DFT results

According to DFT (PBEsol), beta-platinum dioxide in Pnnm (ε_[001] = -3%, uniaxial) has a strain-induced change in total energy of 11.02 meV atom⁻¹ and a σ_uniaxial (tensile > 0) of -10.52 GPa.
According to MACE-MPA-0 (machine-learned potential), BaMnRhP2 in I-4m2 has an elastic stiffness coefficient c44 of 33.51 GPa, a νH of 0.255, a longitudinal sound velocity vl (polycrystalline) of 4.339 km s⁻¹, a polycrystalline transverse sound velocity of 2.488 km s⁻¹ and a Debye temperature from elastic constants of 303.6 K.